Compound	Symmetry	Case	Functional	Remark	Result
reactant complex of the gas-phase oxidative addition Ru(CH3)Cp(CO) + Cl2 → Ru(CH3)CpCl2(CO)	-	spin multiplicity 1	PBE0-D3(BJ)//ωB97X-D3(BJ)	not checked against measurements	enthalpy at 298 K with respect to the infinitely separated reactants -97.0 kJ/mol
In-Zn-O in the amorphous phase (In:Zn at. ratio 2:1)	-	In atom (bonded to 6 O and 1 H; to 6 O without the defect; 2.37 Å from the defect) at interstitial H (charge -1; as H on metal; nearest metals In at 1.8 Å, In at 2.1 Å, In at 2.4 Å, Zn at 3.0 Å and Zn at 3.1 Å)	DFT-r2SCAN	such values missed their lab check, which had only other elements; a learned potential made the glass; usually not the lowest form at this charge; the sign means little, as η is near 1	¹¹⁵In quadrupolar coupling constant C_Q -148 MHz; quadrupole asymmetry parameter η 0.91
the aqueous equilibrium [Cu(H2O)6]²⁺ + C4H5NO4²⁻ ⇌ [Cu(C4H5NO4)(H2O)2] + 4 H2O	-	ligand, in any protonation state: L-aspartate	r2SCAN-D4/SMD//B3LYP-D4 with no outer waters	the same calculation in ωB97M-V/SMD missed its lab check; the method's mean absolute error on like measurements is 10.1 log units	log10 of the association constant at 25 °C 23.5
GaN (gallium nitride)	-	boron-iron pair (BGa–FeGa), lowest formation energy configuration for each q	DFT-HSE06	a charge isn't stable at this strain; not checked against measurements	ε(+1/0) − E_VBM at -2% biaxial (001) strain -0.038 eV
the reaction SiH3CH3* → CH3* + SiH3* on Si-terminated NbSi2(10-12) precovered with 5.2 I per nm²	-	1.53 nm² cell	harmonic transition-state theory on r2SCAN+rVV10//rev-vdW-DF2	the same calculation in rev-vdW-DF2 missed its lab check on clean surfaces' barriers; the surface itself rearranges; the layer rearranges into a higher form than its reference, and a lower one may exist; a lower path, on which other bonds change too, may exist	log10 γ (reaction probability per gas-phase collision with the surface, no blocking by the layer, 300 °C) -17.9
HBr-adsorbed β-Si3N4(10-10) (0.8 molecules/nm², initially bare)	-	1.32 nm² surface cell	r2SCAN+rVV10	a rebuilt layer, which a real surface needn't reach	valence band edge of the top half of the slab, referenced to the vacuum level -5.24 eV; CBM of the slab's upper half vs. vacuum -3.13 eV
reaction HCHO* → CH2* + O* on Rh(111) precovered with 1.3 hfac per nm²	-	1.57 nm² cell, hfac: hexafluoroacetylacetonate	RPBE//rev-vdW-DF2	any barrier to entering the layer is left out	saddle-point energy with respect to the gaseous reactant 0.77 eV
molybdenum adatom on the silicon-terminated (101) face of MoSi2 in the C11b structure	-	unreconstructed surface, lowest-energy termination	r2SCAN + transition-state theory with r2SCAN vibrations	this method missed its lab check on pure metals' adatoms; a lower path may exist; this ideal face wouldn't be stable in equilibrium; may not be converged with the cell's size	common logarithm of the surface mass-transport product δD (cm³/s) across [010] in stoichiometric material at 100 °C -59.0; common logarithm of the surface mass-transport product δD (cm³/s) across [010] in stoichiometric material at 300 °C -41.3; common logarithm of the surface mass-transport product δD (cm³/s) across [010] in stoichiometric material at 400 °C -36.3
Ga-Zn-O in the amorphous phase (Ga:Zn at. ratio 5:1)	-	Ga atom (with a share of the trapped electrons; neighbours O at 1.87, 1.88 and 1.91 Å; nearest metal Ga at 2.43 Å; 2.99 Å from the defect) at interstitial H (charge -1; as a hydroxyl; nearest metals Ga at 2.4 Å, Ga at 2.5 Å, Ga at 2.8 Å, Ga at 3.0 Å and Ga at 3.2 Å)	DFT-r2SCAN	such values missed their lab check; a learned potential made the glass; metals trap two of the electrons; includes a lasting rearrangement of the glass	quadrupole interaction constant C_Q of the ⁷¹Ga nucleus -20.9 MHz; quadrupole asymmetry parameter η 0.64
Pd2Si (palladium silicide)	P-62m, no. 189	scandium diffusion by exchange with a vacancy, occupying the Pd lattice site, associated with a missing Pd atom	PBEsol on r2SCAN geometries	not checked against measurements	Eb(solute–vacancy), with Eb > 0 for attraction 0.14 eV
Si2CN4	Aea2	W on C's site, with the pure elements as reservoirs	r2SCAN with HSE06 band edges	not converged with the cell's size; not checked against measurements	defect formation energy at mid-gap 3.16 eV; defect charge state q (EF at midgap) 0.00 e
adsorbed CH3NC(CH3)NCH2 on Ni–Si-terminated NiSi(010) (lattice constants ordered b < a < c)	-	-	detailed balance with unit sticking on optB88-vdW//rev-vdW-DF2	the same calculation in rev-vdW-DF2 missed its lab check on binding energies	log10 of the desorption rate constant in s⁻¹ at 200 °C -19.9; log10 of the desorption rate constant in s⁻¹ at 300 °C -13.0; log10 of the desorption rate constant in s⁻¹ at 400 °C -8.1
GaP	F-43m	interstitial Ni at the P core of the Lomer edge dislocation, Burgers vector 1/2⟨110⟩, line along ⟨110⟩, glide plane (001), core structure: 5/7 ring, one defect per 15.4 Å of line	HSE06 on r2SCAN geometries	the same calculation in r2SCAN missed its lab check in Si; the crystal between the cell's cores is strongly sheared	binding energy to the dislocation in charge state 0 (positive = attractive) 0.54 eV
α-cristobalite SiO2(101) with 4.9 single silanols per nm²	-	gain peak (mostly the B-O stretch of O bonded to B and Si) in the infrared difference spectrum (after less before, reacting groups only, field normal to the surface, 20 cm-1 line width) of the step O-H* + BCl3 → O-BCl2* + HCl, 1.6 nm² cell	r2SCAN+rVV10	such values missed their lab check in r2SCAN+rVV10; the product may have lower forms	harmonic frequency 1370 cm^-1
monoclinic hafnium oxide	-	fluorine-titanium pair (FO–TiHf), charge 0, spin 1/2, on the O site with 3 Hf at a mean 2.08 Å, about C1 symmetry, nucleus: Ti with 6 O at 2.00 to 2.32 Å and 1 F at 2.21 Å, part of the defect and with the most spin	r2SCAN on HSE06 geometries	transition-metal guests' couplings missed their lab check; much of the isotropic part may be the PAW potential's error; the orbital term is left out, and may be large; in a test radical the isotropic part was over 25% off the all-electron value	A_iso(⁴⁷Ti) 28.8 MHz
gas-phase dissociative ionization e⁻ + LaCl2(NEt2) → LaCl(NEt2)⁺ (rearranged) + Cl + 2 e⁻	-	-	B2GP-PLYP-D3(BJ)//ωB97X-D3(BJ)	not checked against measurements	thermochemical threshold at 0 K 10.33 eV
the reaction MoO(acac)2(OH)* → MoO(acac)2* + OH* on Mo(111)	-	acac: acetylacetonate	r2SCAN+rVV10//rev-vdW-DF2	this method puts whole depositions too far uphill; close to its periodic image, so may depend on the cell's size	energy change of the surface reaction, each species adsorbed on its own 0.13 eV
rutile titanium dioxide	P4_2/mnm, no. 136	substitutional osmium impurity at the titanium site (OsTi), spin magnetic moments of 1 and 0 μB in charge states -1 and -2, respectively	DFT-r2SCAN	the spin is unsure; depends on the cell's size; such values missed their lab check	structural relaxation energy of the q = -1 state from the atomic positions of the q = -2 state 0.37 eV; HR factor, q = -1, starting at the q = -2 geometry 8.3; ħω_eff, charge state q = -1, along the -1/-2 configuration coordinate 20 meV; structural relaxation energy of the q = -2 state from the atomic positions of the q = -1 state 0.39 eV; HR factor, q = -2, starting at the q = -1 geometry 9.2; ħω_eff, charge state q = -2, along the -1/-2 configuration coordinate 20 meV
cubic BN (F-43m) with O at 1.56% of the N positions and a dopant density of 1.3 × 10²¹ /cm³	-	periodic neutral impurities, r2SCAN lattice of the undoped host, spin-orbit coupling neglected	HSE06 on r2SCAN geometries	not checked against measurements	ΔEV on doping (host-core aligned) -0.053 eV; retained spectral weight at the valence band maximum (VBM) 98 %; VBM weight on O 0.6 %; conduction-band shift ΔEc relative to the undoped crystal, aligned at the host cores -0.153 eV; spectral weight PKm(k) of the conduction band edge state 97 %; O character at the bottom of the conduction band 2.0 %
the gas-phase insertion WOF4 + SiF2 → WO(SiF3)F3	-	-	transition-state theory with Eckart tunneling on PBE0-D3(BJ)//ωB97X-D3(BJ)	the same calculation in ωB97M-V missed its lab check on rates; overstated, as the saddle lies below the reactants; may be far slower at low pressure	log10(k∞/cm³ molecule⁻¹ s⁻¹) at 100 °C -13.3; log10(k∞/cm³ molecule⁻¹ s⁻¹) at 200 °C -13.5; log10(k∞/cm³ molecule⁻¹ s⁻¹) at 300 °C -13.6; log10(k∞/cm³ molecule⁻¹ s⁻¹) at 400 °C -13.6
AlN (aluminum nitride)	-	magnesium-yttrium pair (MgAl–YAl), charge 0, spin 1/2, about Cs symmetry, nucleus: N with 3 Al at 1.85 to 1.88 Å and 1 Y at 2.14 Å, 3.7 Å from the atom with the most spin, mean of 2 alike	r2SCAN on HSE06 geometries	in a test radical the isotropic part was over 25% off the all-electron value	isotropic hyperfine parameter A_iso of ¹⁴N 1.61 MHz; ¹⁴N dipolar HFCC A_dip (A∥ = A_iso + 2A_dip) 1.69 MHz
Pd solute at the Σ13 (431)/[-111] symmetrical tilt grain boundary of fcc Cu	-	areal solute density 1/0.98 nm⁻²	DFT-PBEsol	the same calculation in r2SCAN missed its lab check	segregation energy at the most stable site, relative to a substitutional site in bulk Cu (negative = favorable segregation) -0.31 eV
first-order saddle point in the aqueous H3O⁺ acid hydrolysis of the Ti-O bond of the Ti(OH)F2-OTi(OH)3 cluster modelling TiO2	-	3 further explicit waters, etchant at 1 mol/L, hydrolysis; at this point: Ti-O breaks	B3LYP-D4/C-PCM	-	interatomic distance r(Ti-O) for the bond to the departing group 3.191 Å; magnitude of the unstable-mode frequency 141 cm^-1
interstitial hydrogen in amorphous InGaZnO4 quenched at 3 K/ps	-	-	DD-PBE0 + transition-state theory with r2SCAN prefactors	a learned potential made the glass; the activation energy is too high, to judge by measurements	SD over samples of the activation energy for defect diffusion (charge +1, 100–400 °C) 0.14 eV
wurtzite GaN with Be on 16.7% of the cation sites and Hf on 16.7% of the cation sites	-	stress-free, one quasi-random Ga32Be8Hf8N48 cell, single domain	DFT (LDA)	not checked against measurements	elastic constant C11 310 GPa; elastic constant C12 140 GPa; elastic constant C13 127 GPa; elastic constant C33 285 GPa; elastic constant C44 86 GPa
a shorted capacitor of polar (Pca21) Hf0.5Zr0.5O2 (001) between N-ended TiN(111) electrodes	-	10 cation planes thick, ordered alloy, rock-salt TiN strained to fit the film, abrupt single-domain model, polarization counted from cubic fluorite, planes counted from the interface that the polarization points away from	r2SCAN+rVV10	not checked against measurements; an electrode reconstructed	PDOS of cation plane 7 at the Fermi level 3.7e-06 per eV per cation; PDOS of cation plane 8 at the Fermi level 3.3e-05 per eV per cation; PDOS of cation plane 9 at the Fermi level 0.00029 per eV per cation; PDOS of cation plane 10 at the Fermi level 0.0040 per eV per cation
SiH3N(CH3)2 on the Si-terminated tetragonal WSi2(112) surface at an initial O coverage of 12.9 atoms/nm²	-	surface cell area 1.24 nm²	rev-vdW-DF2	this method missed its lab check on clean surfaces; the surface itself rearranges; may include a further rebuilding of the surface	E_ads (negative if bound) -1.48 eV; change in adsorption energy relative to the clean surface (positive = weaker binding) -0.16 eV
amorphous indium gallium zinc oxide with an atomic ratio of In:Ga:Zn = 2:1:3	-	O atom (bonded to 2 In and 1 Zn; 3.10 Å from the defect) at an O vacancy (charge 0; the missing O was bonded to 1 In and 2 Zn; nearest metals Zn at 1.2 Å, In at 1.8 Å, Zn at 2.5 Å, Zn at 3.3 Å and Zn at 3.3 Å)	DFT-r2SCAN	not checked against measurements; a learned potential made the glass; with the core hole its sign may differ	initial-state ΔBE(O 1s) vs. the O mean in the defect-free film -0.75 eV; change in the atom's initial-state O 1s binding energy on introducing the defect 0.01 eV
amorphous In-Ga-Zn oxide (In:Ga:Zn = 3:1:1)	-	O atom (neighbours In at 2.05 Å (which has 6 O), In at 2.05 Å (6 O), In at 2.11 Å (6 O)), defect-free, quenched sample 7, 1 eV broadening, energy scale calibrated to ZnO's measured peak	r2SCAN with half a core hole	such values missed their lab check; a learned potential made the glass	X-ray absorption onset E_onset at the O K edge (0.25 Mb criterion) 531.19 eV; O K-edge XAS centroid (528–548 eV) 538.47 eV; photon energy of the 1st of 2 absorption maxima at the oxygen K edge 533.0 eV; energy of the 2nd of 2 peaks in the O K-edge XANES 538.0 eV
the aqueous cleavage of the In-O bond of InCl2(H2O)-OIn(OH)2(H2O) (a cluster model of In2O3) by HCl	-	3 further explicit waters, etchant at 1 mol/L, its parts already together, an alternative to the lowest path found, a path on which the metal first binds the new group	r2SCAN-D4/SMD//B3LYP-D4	this method missed its lab check; the metal has fewer neighbors than in many solids, so may react far more easily than its film; the metal may hold too few waters; ωB97M-V's barriers on metals are below measured ones; forms with a further bridge, which can be much lower, were left out	Gibbs free energy barrier at 25 °C (largest rise from the reactants or any preceding minimum) 38.6 kJ/mol
hexagonal boron nitride	-	boron-beryllium pair (BN–BeB), at the measured lattice, charge 0, spin 1/2, about Cs symmetry, nucleus: B with 2 B at 1.59 Å, part of the defect and with the most spin	DFT-HSE06	in a test radical the isotropic part was over 25% off the all-electron value	a_iso(¹¹B) 70.5 MHz; dipolar hyperfine coupling T of ¹¹B (A∥ = a_iso + 2T) 34.4 MHz
In-Ga-O in the amorphous phase (In:Ga at. ratio 1:2)	-	O atom (bonded to 2 In and 1 Ga; 3.39 Å from the defect) at interstitial H (charge -1; as a hydroxyl; nearest metals Ga at 2.4 Å, Ga at 2.5 Å, Ga at 2.6 Å, Ga at 2.6 Å and In at 2.8 Å)	DFT-r2SCAN	such values missed their lab check; a learned potential made the glass; metals trap two of the electrons, and in HSE06 such forms are almost never as stable as charge +1; includes a lasting rearrangement of the glass	C_Q (e²qQ/h) of ¹⁷O 3.38 MHz; quadrupole asymmetry parameter η 0.35